{"compound": "the aqueous cleavage of the Zn-O bond of Zn(OH)(H2O)2-OSn(OH)3 (a cluster model of an oxide of In, Ga, Zn or Sn, such as IGZO or ITO) by HF", "system": "3 further explicit waters, etchant at 1 mol/L, a path on which the metal first binds the new group", "method": "B3LYP-D4/C-PCM", "remark": "this method missed its lab check; the metal has fewer neighbors than in many solids, so may react far more easily than its film; the metal may hold too few waters; ωB97M-V's barriers on metals are below measured ones; forms with a further bridge, which can be much lower, were left out", "free-energy increase ΔG at 25 °C between the two states identified by ωB97M-V as setting the barrier [kJ/mol]": 27.2}
{"compound": "Si-N bond-breaking reaction in wet etching of silicon nitride by aqueous H3PO4 plus H3O⁺ (cluster model Si(NH2)2F-N(SiH3)2)", "system": "with 3 extra water molecules treated explicitly, 1 mol L⁻¹ preassembled etchant, via an associative pathway", "method": "B3LYP-D4/C-PCM", "remark": "this method missed its lab check; probably overstates the barrier, as another protonated group would leave first; ωB97M-V's Si-N barriers are far below those from measured etch rates", "free-energy increase ΔG at 25 °C between the two states identified by ωB97M-V as setting the barrier [kJ/mol]": 28.7}
{"compound": "the aqueous cleavage of the Si-Ge bond of Si(OH)3-GeH3 (a cluster model of SiGe) by NH2O⁻", "system": "3 further explicit waters, etchant at 1 mol/L, associative path", "method": "B3LYP-D4/C-PCM", "remark": "this method missed its lab check; ωB97M-V's barriers for Ge and SiGe are far above those from measured etch rates", "free-energy increase ΔG at 25 °C between the two states identified by ωB97M-V as setting the barrier [kJ/mol]": 59.4}
{"compound": "Si-H bond oxidation of SiH3-H by H2O2/HCl in water", "system": "+3 explicit H2O, [preassociated etchant] = 1 M, one-step oxidation", "method": "B3LYP-D4/C-PCM", "remark": "this method missed its lab check", "free-energy increase ΔG at 25 °C between the two states identified by ωB97M-V as setting the barrier [kJ/mol]": 135.1}
{"compound": "neutral hydrolysis of the Si-O bond of Si(CH2CH2CF3)(OH)2-OSiH3 in water (cluster model of a low-k film or silane monolayer)", "system": "microsolvated by 3 additional waters, in pure water, associative channel", "method": "B3LYP-D4/C-PCM", "remark": "this method missed its lab check", "free-energy increase ΔG at 25 °C between the two states identified by ωB97M-V as setting the barrier [kJ/mol]": 110.2}
{"compound": "the aqueous oxidation of the Ge-Ge bond of Ge(OH)2-Ge on an edge of a ten-atom cage cut from germanium and capped with H, as on a (100) face (a cluster model of germanium) by HO2⁻", "system": "3 further explicit waters, etchant at 1 mol/L, multistep oxidation", "method": "B3LYP-D4/C-PCM", "remark": "this method missed its lab check; ωB97M-V's barriers for Ge and SiGe are far above those from measured etch rates", "free-energy increase ΔG at 25 °C between the two states identified by ωB97M-V as setting the barrier [kJ/mol]": 58.5}
{"compound": "aqueous Si–N cleavage of the Si(NHSiH3)F2-NHSiH3 cluster model of SiN_x with water as the reactant and NH3 as the promoter", "system": "3 added explicit waters, c(etchant) = 1 mol/L, along the associative path", "method": "B3LYP-D4/C-PCM", "remark": "this method missed its lab check; ωB97M-V's Si-N barriers are far below those from measured etch rates", "free-energy increase ΔG at 25 °C between the two states identified by ωB97M-V as setting the barrier [kJ/mol]": 43.5}
{"compound": "Ge-H bond cleavage in GeH2(SiH3)-H (SiGe cluster model) by aqueous NH2O⁻", "system": "3 added explicit waters, c(etchant) = 1 mol/L, along the associative path", "method": "B3LYP-D4/C-PCM", "remark": "this method missed its lab check; ωB97M-V's barriers for Ge and SiGe are far above those from measured etch rates", "free-energy increase ΔG at 25 °C between the two states identified by ωB97M-V as setting the barrier [kJ/mol]": 125.2}
{"compound": "Si-H bond oxidation by H2O2 in aqueous solution, SiH(NH2)2-H cluster model of hydrogen-rich nitride or polysilazane", "system": "3 additional explicit water molecules, 1 M etchant, stepwise oxidation", "method": "B3LYP-D4/C-PCM", "remark": "this method missed its lab check", "free-energy increase ΔG at 25 °C between the two states identified by ωB97M-V as setting the barrier [kJ/mol]": 57.3}
{"compound": "the aqueous cleavage of the Si-O bond of SiF3-OSiH3 (a cluster model of SiO2) by HF", "system": "no further explicit waters, etchant at 1 mol/L, associative path", "method": "B3LYP-D4/C-PCM", "remark": "this method missed its lab check", "free-energy increase ΔG at 25 °C between the two states identified by ωB97M-V as setting the barrier [kJ/mol]": 111.4}
{"compound": "aqueous cleavage of the Ge-O bond of Ge(GeH3)3-OGeH3 (a cluster model of germanium's native oxide) by HF with H3O⁺", "system": "with 3 extra water molecules treated explicitly, 1 mol L⁻¹ preassembled etchant, via an associative pathway", "method": "B3LYP-D4/C-PCM", "remark": "this method missed its lab check", "free-energy increase ΔG at 25 °C between the two states identified by ωB97M-V as setting the barrier [kJ/mol]": 15.6}
{"compound": "the aqueous cleavage of the Ge-O bond of Ge(OH)3-OSiH3 (a cluster model of SiGe's oxide) by HF", "system": "6 further explicit waters, etchant at 1 mol/L, associative path", "method": "B3LYP-D4/C-PCM", "remark": "this method missed its lab check", "free-energy increase ΔG at 25 °C between the two states identified by ωB97M-V as setting the barrier [kJ/mol]": 31.9}